Computed values

We ran DFT (r2SCAN) on an In atom (bonded to 6 O; 2.56 Å from the defect) at interstitial H (charge -1; as a hydroxyl; nearest metals Zn at 2.2 Å, In at 2.6 Å, Ga at 2.6 Å, In at 2.7 Å and In at 2.8 Å) in amorphous phase of InGaZnO4 (3 K/ps quench) (remark: such values missed their lab check, which had only other elements; a learned potential made the glass; metals trap two of the electrons, and in HSE06 such forms are almost never as stable as charge +1; includes a lasting rearrangement of the glass) and found that its ¹¹⁵In NQCC (C_Q) is 61 MHz and its η (EFG) is 0.72.